DFT (PBEsol) run on YTaN2O (space group Pmc21) finished: hole mass (harmonic mean over directions) = 0.892 m_e, shear modulus (Hill average) = 69.19 GPa, Young's modulus (Hill average) = 184.1 GPa, Poisson's ratio (Hill average) = 0.330, longitudinal speed of sound in a polycrystal = 5.793 km/s
DFT (PBEsol) run on AgAuAl2STe3 (space group P1) finished: hole mass (harmonic mean over directions) = 0.199 m_e
r2SCAN+D3(BJ) run on Ga₆SSe₅ (space group Cm), two-dimensional (2D) nanosheet, 2-layer (remark: doubtful) finished: hole mass (harmonic mean over directions) = 3.087 m_e
rVV10 run on MoTe2 (space group P-6m2), sheet, 1 layer finished: hole mass (harmonic mean over directions) = 0.711 m_e
DFT (PBEsol) run on MgS₂Se₂Ta₂ (space group Pnnm) (remark: doubtful: the gap is so narrow that the bands may be inverted) finished: hole mass (harmonic mean over directions) = 0.627 m_e
r2SCAN+D3(BJ) run on As₃Cl₄Hg₆P (space group P1) finished: hole mass (harmonic mean over directions) = 0.295 m_e, energy of mixing from Hg3As2Cl2 and Hg3P2Cl2 in the P-1 structure = 2.964 meV/atom
PBEsol+D3(BJ) run on As2S2O (space group C2) (remark: doubtful) finished: hole mass (harmonic mean over directions) = 1.491 m_e
hybrid DFT (HSE06) run on M-GdNbO₄ finished: hole mass (harmonic mean over directions) = 1.578 m_e, largest spin moment on one atom = 6.882 μB
DFT (PBEsol) run on Fe₂Nb₄NiPtSn₄ (space group I4̄) finished: hole mass (harmonic mean over directions) = 1.120 m_e, shear modulus (Hill average) = 74.14 GPa, Young's modulus (Hill average) = 194.2 GPa, highest zone-centre vibration of the computed cell = 281.5 cm⁻¹, energy of mixing from Nb2FePtSn2 and Nb2FeNiSn2 in the I-42d structure = 6.130 meV/atom, Poisson's ratio (Hill average) = 0.309
DFT (LDA) run on Ca2MoO5 (space group C2) (remark: doubtful) finished: hole mass (harmonic mean over directions) = 2.309 m_e
DFT (r2SCAN) run on 4H-AgI, two-dimensional (2D) nanosheet, 3-layer finished: hole mass (harmonic mean over directions) = 0.535 m_e
r2SCAN+D3(BJ) run on As₂SSe₂ (space group R3̄m) finished: hole mass (harmonic mean over directions) = 0.449 m_e
optPBE-vdW run on Au2HgSiSTe3 (space group Cm) (remark: doubtful) finished: hole mass (harmonic mean over directions) = 0.175 m_e
DFT (r2SCAN) run on AuK₅P₂ (space group R3̄m) (remark: doubtful) finished: hole mass (harmonic mean over directions) = 2.400 m_e
optPBE-vdW run on Hg₂MgS₃ (space group Cmc2₁) finished: hole mass (harmonic mean over directions) = 0.311 m_e
DFT (r2SCAN) run on Rb2CdSbH (space group P21/m) (remark: doubtful) finished: hole mass (harmonic mean over directions) = 2.117 m_e
MS0 run on ZnInAsTe (space group R3m) finished: hole mass (harmonic mean over directions) = 0.340 m_e
r2SCAN+D3(BJ) run on ordered W₀.₂Mo₀.₈Se₂ (space group Cm), two-dimensional (2D) nanosheet, 1L nanosheet finished: hole mass (harmonic mean over directions) = 0.562 m_e
MS1 run on CuS₂Y (space group P3m1) finished: hole mass (harmonic mean over directions) = 0.597 m_e
DFT (PBEsol) run on AlAs₅Ga₄InP (space group Cm) finished: hole mass (harmonic mean over directions) = 0.104 m_e, energy of mixing from InAl5PAs5 and InGa5PAs5 in the Cm structure = 0.092 meV/atom
HSE06+D3(BJ) run on UO2Cl2 (space group R-3m) (remark: doubtful) finished: hole mass (harmonic mean over directions) = 2.531 m_e
r2SCAN+D3(BJ) run on beta-As₂Te₃ (space group R3̄m), two-dimensional (2D) nanosheet, 3-layer finished: hole mass (harmonic mean over directions) = 0.408 m_e
DFT (r2SCAN) run on Cu4ZnCdSn2S8 (space group C2) finished: hole mass (harmonic mean over directions) = 0.310 m_e, energy of mixing from Cu2ZnSnS4 and Cu2CdSnS4 in the I-4 structure = 4.318 meV/atom
mTASK run on Mo₂Nb₂O₁₁ (space group R3̄m) (remark: doubtful) finished: hole mass (harmonic mean over directions) = 2.404 m_e